DFT results

Si(111), with one F on each top Si atom, etch step F2(g) → F (on a further Si) + F (on its neighbour Si and a further Si), with the surface's Si-Si parted (the first reaction of F2 near the Si-Si back bond of (*Si)2SiF2; once the site has reacted with 1 F2), 1.15 nm² cell; rev-vdW-DF2//r²SCAN+rVV10 (remark: r2SCAN+rVV10 missed its lab check on barriers; a lower path may exist; an adsorbed atom starts beneath the surface; another bond may react more easily); reaction barrier with respect to the adsorbed reactant 0.14 eV; ETS − E_separated reactants 0.07 eV; reverse activation barrier, Ea,rev 5.41 eV; Ea,overall (largest rise from any state to a later one) 0.14 eV